Calculated properties

Crystal; System; Theory; Remark; Result
Cp adsorbed on Rh(211); -; rev-vdW-DF2; this method missed its lab check; E_f (vs. CH4(g), H2(g)) 3.47 eV
SiF3 adsorbed on Si-terminated MnP-type RhSi(011) (axes b < a < c); -; optB88-vdW//rev-vdW-DF2; the same calculation in rev-vdW-DF2 missed its lab check; formation energy referenced to gas-phase HF, SiH4 and H2 -4.98 eV
CpAl(CH3CH(CH2)CH3)2 on Al/Ni-terminated NiAl(110); -; RPBE//rev-vdW-DF2; "the same calculation in rev-vdW-DF2 missed its lab check; some starts fell apart, so it may be short-lived"; "formation energy referenced to the free CpAl(CH3CH(CH2)CH3)2 molecule 0.88 eV; formation energy E_f with respect to solid aluminum and gaseous CH4 and H2 13.74 eV"
N_O in amorphous In-Zn oxide (In:Zn = 1:3); replacing O that was bonded to In at 2.08, 2.11 and 2.35 Å and Zn at 2.15 Å, Fermi energy at the conduction band edge, with respect to ½N2 and ½O2; r2SCAN meta-GGA; "a learned potential made the glass; not checked against measurements, and a related check on crystals missed; a single hole may be bound too weakly; one site in one model"; formation energy in charge state 0 4.24 eV
near-interface V_O at the 4H-SiC(0001)/Al2O3 interface; 0.8 Å into the amorphous Al2O3 from interface 1, the Si face, (0001), of 4H-SiC against Al2O3, at a site bonded to 1 Al + 1 Si, Fermi level at the VBM of 4H-SiC, against O2 molecules; HSE06 hybrid DFT; "one site in one model; not checked against measurements"; defect formation energy in charge state +1 4.45 eV
Si-terminated HfSi(210) (lattice constants b < c < a) with adsorbed CH3CH2CH2CH; -; rev-vdW-DF2; this method missed its lab check; E_f (vs. CH4(g), H2(g)) 2.06 eV
one added water molecule (whole or as two hydroxyls) in amorphous In-Zn oxide (In:Zn = 5:1); at a site beside a void where it rests at charge 0 as two hydroxyls, with O bonded to Zn at 2.01 Å, Zn at 2.06 Å, In at 2.16 Å, and O bonded to In at 2.25 Å, In at 2.27 Å, In at 2.28 Å, Fermi level at the conduction band minimum, against water vapour; r2SCAN meta-GGA; "a learned potential made the glass; not checked against measurements, and a related check on crystals missed; without dispersion; one site in one model; includes a lasting rearrangement of the glass"; formation energy in charge state 0 -1.52 eV
CH3C(CH)O adsorbed on the Al/Co-terminated CoAl(110) surface; -; r2SCAN+rVV10//rev-vdW-DF2; "the same calculation in rev-vdW-DF2 missed its lab check; the slab's lower magnetic state isn't used"; formation energy referenced to gas-phase CH4, H2O and H2 2.54 eV
N_O defect in a-In-Ga-Zn-O with a cation ratio of In:Ga:Zn = 2:3:1; O site, d(O–Ga) = 1.86, 2.06 Å and d(O–In) = 2.20, 2.23 Å in the defect-free cell, EF = E_CBM, chemical potentials from ½N2 and ½O2; HSE06 hybrid DFT; "a learned potential made the glass; not checked against measurements, and a related check on crystals missed; a single hole may be bound too weakly; one site in one model"; formation energy in charge state 0 4.84 eV
a C vacancy near the interface of SiO2 on 4H-SiC(11-20); 6.8 Å into the 4H-SiC from interface 2, at a site bonded to 4 Si, Fermi level at the VBM of 4H-SiC, against graphite; r2SCAN meta-GGA; "one site in one model; not checked against measurements"; "defect formation energy in charge state +2 2.33 eV; defect formation energy in charge state +1 3.48 eV; defect formation energy in charge state 0 4.81 eV; defect formation energy in charge state -1 7.16 eV; defect formation energy in charge state -2 9.51 eV"
Si-terminated TiSi(210) (lattice constants b < c < a) with adsorbed SiH2Cl; -; r2SCAN+rVV10//rev-vdW-DF2; the same calculation in rev-vdW-DF2 missed its lab check; formation energy referenced to gas-phase SiH4, HCl and H2 -1.95 eV
SiHCl2* on Mo(321); -; r2SCAN+rVV10//rev-vdW-DF2; the same calculation in rev-vdW-DF2 missed its lab check; formation energy referenced to gas-phase HCl, SiH4 and H2 -4.81 eV